Simulation summary

| formula | system | functional | remark | electric quadrupole coupling constant C_Q of the ²H nucleus [MHz] | quadrupole asymmetry parameter η |
|---|---|---|---|---|---|
| InGaZnO4 (amorphous, low density, 4.75 g/cm³) | H atom (of a hydroxyl; nearest O at 0.966 and 2.33 Å; its O has Zn at 2.02 Å (which has 4 O), Zn at 2.16 Å (5 O), In at 2.31 Å (3 O)) at interstitial H (charge -1; as a hydroxyl; nearest metals Zn at 2.6 Å, Zn at 2.6 Å, In at 2.7 Å, Ga at 2.8 Å and Ga at 3.1 Å) | DFT-r2SCAN | such values missed their lab check, which had only other elements; a learned potential made the glass; metals trap two of the electrons, and in HSE06 such forms are almost never as stable as charge +1 | 0.302 | 0.04 |